r²SCAN+U gives Fe₂Co₂Sr₅O₁₁ in Cm, #8 a formation energy from the elements of -2.32 eV per atom.
DFT-PBE gives YAgO₂ in R3̄m, #166 a formation energy from the elements of -2.28 eV per atom.
r²SCAN+rVV10 gives PbNaIO₆ in P4₂nm, #102 a mass density of 6.64 g/cm3, an energy above the convex hull of competing phases of 74 meV atom⁻¹ and an atomization energy per atom of 3.38 eV per atom.
r²SCAN+U gives VCuF₈ in P2/c, #13 (remark: the magnetic order is undecided) a maximum local magnetic moment of 1.20 μ_B, a saturation magnetization of 0.19 T and an energy of the lowest non-ferromagnetic order relative to the ferromagnetic state of 0.0 meV per magnetic atom.
DFT-r2SCAN predicts that CuSr₄O₅ in P2₁/m, #11 has an atomic volume of 16.2 Å3/atom.
DFT-PBE gives K₄As₂O₇ in Cm, #8 a formation energy from the elements of -1.62 eV per atom.
r²SCAN+rVV10 gives MgLiRb₂Cl₅ in P4/mmm, #123 an atomic volume of 26.2 Å3/atom.
DFT-HSE06 predicts that PtThGe in P6₃mc, #186 has an atomic volume of 21.6 Å3/atom.
DFT-r2SCAN gives Bi₂Ir in C2/m, #12 a calculated bandgap of 0.00 eV. In the lab, Bi2Ir (phase not stated) shows a band gap of 0 eV (a metal, no gap).
DFT-r2SCAN gives IrKRb₂O₆ in Fm3̄m, #225 a formation energy from the elements of -1.11 eV per atom.
r²SCAN+rVV10 predicts that IrAc₆I₁₀ in P1̄, #2 has a mass density of 6.06 g/cm3, an energy above the convex hull of competing phases of 34 meV atom⁻¹ and an atomization energy per atom of 4.21 eV per atom.
r²SCANh predicts that YMoO4 in I41/a has a net spin moment of 0.00 Bohr magnetons per atom.